First-principles data

the Wannier-Mott model (on r2SCAN's masses and permittivity) run on ordered AlSb0.5As0.5 [R3m] finished: radius of the exciton by the Wannier-Mott model = 60.8 Å, binding energy of the exciton by the Wannier-Mott model = 0.013 eV
the Wannier-Mott model (on r2SCAN's masses and permittivity) run on KInSbH [P3m1] finished: radius of the exciton by the Wannier-Mott model = 57.5 Å, binding energy of the exciton by the Wannier-Mott model = 0.017 eV
the Wannier-Mott model (on r2SCAN's masses and permittivity) run on spinel cadmium indium selenide [Fd-3m] finished: radius of the exciton by the Wannier-Mott model = 63.3 Å, binding energy of the exciton by the Wannier-Mott model = 0.014 eV
the Wannier-Mott model (on r2SCAN's masses and permittivity) run on Na2ZnGeSe4 [I-4] finished: radius of the exciton by the Wannier-Mott model = 15.4 Å, binding energy of the exciton by the Wannier-Mott model = 0.090 eV
the Wannier-Mott model (on r2SCAN's masses and permittivity) run on BaTa2S4 [Pmm2] finished: radius of the exciton by the Wannier-Mott model = 27.1 Å, binding energy of the exciton by the Wannier-Mott model = 0.025 eV
the Wannier-Mott model (on r2SCAN's masses and permittivity) run on Cu2ZnGa2Te5 [C2] finished: radius of the exciton by the Wannier-Mott model = 101.4 Å, binding energy of the exciton by the Wannier-Mott model = 0.006 eV
the Wannier-Mott model (on r2SCAN's masses and permittivity) run on NiSe6Br2 [P-1] finished: radius of the exciton by the Wannier-Mott model = 7.3 Å, binding energy of the exciton by the Wannier-Mott model = 0.128 eV
the Wannier-Mott model (on r2SCAN's masses and permittivity) run on MgSnN2 [Pmc21] finished: radius of the exciton by the Wannier-Mott model = 23.8 Å, binding energy of the exciton by the Wannier-Mott model = 0.055 eV
the Wannier-Mott model (on r2SCAN's masses and permittivity) run on Li2CdSiTe4 [I-42m] finished: radius of the exciton by the Wannier-Mott model = 16.4 Å, binding energy of the exciton by the Wannier-Mott model = 0.069 eV
the Wannier-Mott model (on r2SCAN's masses and permittivity) run on Ga3PTe3 [Pc] finished: radius of the exciton by the Wannier-Mott model = 75.4 Å, binding energy of the exciton by the Wannier-Mott model = 0.009 eV
the Wannier-Mott model (on r2SCAN's masses and permittivity) run on BaCeN2 [P6_3/mmc] finished: radius of the exciton by the Wannier-Mott model = 12.8 Å, binding energy of the exciton by the Wannier-Mott model = 0.059 eV
the Wannier-Mott model (on r2SCAN's masses and permittivity) run on Na4HgP2 [R-3m] finished: radius of the exciton by the Wannier-Mott model = 12.3 Å, binding energy of the exciton by the Wannier-Mott model = 0.114 eV
the Wannier-Mott model (on r2SCAN's masses and permittivity) run on wurtz-kesterite Li2ZnSnSe4 finished: radius of the exciton by the Wannier-Mott model = 14.0 Å, binding energy of the exciton by the Wannier-Mott model = 0.095 eV
the Wannier-Mott model (on r2SCAN's masses and permittivity) run on zinc nitride fluoride [P2_12_12_1] finished: radius of the exciton by the Wannier-Mott model = 8.5 Å, binding energy of the exciton by the Wannier-Mott model = 0.206 eV
the Wannier-Mott model (on r2SCAN's masses and permittivity) run on stannite Cu2ZnSiTe4 [I-42m] finished: radius of the exciton by the Wannier-Mott model = 92.9 Å, binding energy of the exciton by the Wannier-Mott model = 0.007 eV
the Wannier-Mott model (on r2SCAN's masses and permittivity) run on KNaTe [Pnma] finished: radius of the exciton by the Wannier-Mott model = 11.9 Å, binding energy of the exciton by the Wannier-Mott model = 0.149 eV
the Wannier-Mott model (on r2SCAN's masses and permittivity) run on AgZn4Te4Br [R3m] finished: radius of the exciton by the Wannier-Mott model = 40.5 Å, binding energy of the exciton by the Wannier-Mott model = 0.025 eV
the Wannier-Mott model (on r2SCAN's masses and permittivity) run on Nb3Sb2Se5 [I-43m] finished: radius of the exciton by the Wannier-Mott model = 22.5 Å, binding energy of the exciton by the Wannier-Mott model = 0.017 eV
the Wannier-Mott model (on r2SCAN's masses and permittivity) run on cristobalite-type BAsO4 [I-4] finished: radius of the exciton by the Wannier-Mott model = 3.0 Å, binding energy of the exciton by the Wannier-Mott model = 0.853 eV
the Wannier-Mott model (on r2SCAN's masses and permittivity) run on Li2ZrN2 [P-3m1] finished: radius of the exciton by the Wannier-Mott model = 9.1 Å, binding energy of the exciton by the Wannier-Mott model = 0.119 eV
the Wannier-Mott model (on r2SCAN's masses and permittivity) run on InAlAs2 [R3m] finished: radius of the exciton by the Wannier-Mott model = 106.5 Å, binding energy of the exciton by the Wannier-Mott model = 0.007 eV
the Wannier-Mott model (on r2SCAN's masses and permittivity) run on Li7Ag2As3 [I-4m2] finished: radius of the exciton by the Wannier-Mott model = 79.0 Å, binding energy of the exciton by the Wannier-Mott model = 0.008 eV
the Wannier-Mott model (on r2SCAN's masses and permittivity) run on cesium lead iodide dibromide [Imma] finished: radius of the exciton by the Wannier-Mott model = 18.1 Å, binding energy of the exciton by the Wannier-Mott model = 0.090 eV